DFT results

Crystal; Space group; Case; Theory; Remark; Diffusion activation energy at constant vacancy concentration [eV]
pentatitanium trisilicide; P63/mcm; vacancy-mediated migration of ruthenium, replacing titanium, with a titanium-site vacancy as its partner; optB86b-vdW on r2SCAN geometries; the same calculation in r2SCAN missed its lab check; 2.81
niobium carbide; Fm-3m; vacancy-mediated migration of molybdenum, replacing niobium, with a niobium-site vacancy as its partner; r2SCAN; this method missed its lab check; 4.39
zirconium carbide; Fm-3m; vacancy-mediated migration of copper, replacing zirconium, with a zirconium-site vacancy as its partner; RPBE on r2SCAN geometries; "the same calculation in r2SCAN missed its lab check; a lower path may be missing"; 0.56
MoP; P-6m2; Co migration by the vacancy mechanism, on Mo's site, paired with a vacancy of Mo; PBEsol on r2SCAN geometries; the same calculation in r2SCAN missed its lab check; 3.80
Ta4N3; I4/mmm; vacancy-mediated migration of ruthenium, ordered compound, not a random alloy, X_Ta–V_Ta pair (X = migrating atom); PBEsol on r2SCAN geometries; the same calculation in r2SCAN missed its lab check; 3.70
tantalum disilicide; P6222; vacancy-mediated migration of tungsten, replacing tantalum, with a tantalum-site vacancy as its partner; optB86b-vdW on r2SCAN geometries; "the same calculation in r2SCAN missed its lab check; a lower path may be missing"; 5.43
TiSi2; Fddd; Mo migration by the vacancy mechanism, on Ti's site, paired with a vacancy of Ti, axes a < b < c; r2SCAN; this method missed its lab check; 5.12
Ta2AlC; P63/mmc; vacancy-mediated migration of cobalt, replacing aluminum, with an aluminum-site vacancy as its partner; optB86b-vdW on r2SCAN geometries; "the same calculation in r2SCAN missed its lab check; a lower path may be missing"; 0.77
tungsten disilicide; I4/mmm; vacancy-mediated migration of nickel, replacing tungsten, with a tungsten-site vacancy as its partner; PBEsol on r2SCAN geometries; "the same calculation in r2SCAN missed its lab check; may not be converged with the cell's size; an upper bound"; 6.40
HfN; Fm-3m; Pt migration by the vacancy mechanism, on Hf's site, paired with a vacancy of Hf; optB86b-vdW on r2SCAN geometries; the same calculation in r2SCAN missed its lab check; 2.90
VN; P-6m2; Ru migration by the vacancy mechanism, on N's site, paired with a vacancy of N; optB86b-vdW on r2SCAN geometries; "the same calculation in r2SCAN missed its lab check; an upper bound; a lower path may be missing"; 2.08
CuAl2; I4/mcm; Mn migration by the vacancy mechanism, on Al's site, paired with a vacancy of Al; optB86b-vdW on r2SCAN geometries; "the same calculation in r2SCAN missed its lab check; an upper bound"; 0.56
NiAl; Pm-3m; Zn migration by the vacancy mechanism, on Ni's site, paired with a vacancy of Ni; RPBE on r2SCAN geometries; "the same calculation in r2SCAN missed its lab check; an upper bound"; 2.41
Ti2AlN; P63/mmc; vacancy-mediated migration of ruthenium, replacing aluminum, with an aluminum-site vacancy as its partner; optB86b-vdW on r2SCAN geometries; the same calculation in r2SCAN missed its lab check; 0.80
tungsten carbide; P-6m2; vacancy-mediated migration of sodium, replacing tungsten, with a tungsten-site vacancy as its partner; RPBE on r2SCAN geometries; "the same calculation in r2SCAN missed its lab check; may not be converged with the cell's size"; 2.69
ZrB2; P6/mmm; Al migration by the vacancy mechanism, on Zr's site, paired with a vacancy of Zr; optB86b-vdW on r2SCAN geometries; "the same calculation in r2SCAN missed its lab check; may not be converged with the cell's size"; 4.87